Calculated properties

CoRhGa2 (Fm-3m, no. 225) by PBEsol (remark: the magnetic order is undecided) -> largest atomic moment 0.32 μB, magnetisation 0.00 T, size of the spin polarisation at Fermi level 0.00 %, lead of parallel spins over the best other order -1 meV per magnetic atom
AgSnF6 (P-1) by r2SCAN+rVV10 -> largest atomic moment 0.62 μB, magnetisation 0.00 T, lead of parallel spins over the best other order -2 meV per magnetic atom
HfTaMoO6 (P2_1/c, no. 14) by r2SCAN+U+rVV10 -> largest atomic moment 1.72 μB, magnetisation 0.00 T, lead of parallel spins over the best other order -4 meV per magnetic atom
Mn4VN5 (P6_3/mmc, no. 194) by r2SCAN -> largest atomic moment 3.22 μB, magnetisation 0.00 T, size of the spin polarisation at Fermi level 0.00 %, lead of parallel spins over the best other order -111 meV per magnetic atom
K2InCr2VS8 (C2/m, no. 12) by r2SCAN (remark: the magnetic order is undecided) -> largest atomic moment 2.76 μB, magnetisation 0.21 T, size of the spin polarisation at Fermi level 98 %, lead of parallel spins over the best other order 0.0 meV per magnetic atom
BaLaZr3Os2SnS (P4/nmm, no. 129) by r2SCAN (remark: the magnetic order is undecided) -> largest atomic moment 0.25 μB, magnetisation 0.00 T, size of the spin polarisation at Fermi level 37 %, lead of parallel spins over the best other order -6 meV per magnetic atom
ScFe2Co4Pt9 (P4/mmm, no. 123) by r2SCAN (remark: the magnetic order is undecided) -> largest atomic moment 3.31 μB, magnetisation 0.90 T, size of the spin polarisation at Fermi level 46 %, lead of parallel spins over the best other order 0.0 meV per magnetic atom
V6MoSe14 (R3, no. 146) by r2SCAN+D4 -> largest atomic moment 1.03 μB, magnetisation 0.00 T, lead of parallel spins over the best other order -1 meV per magnetic atom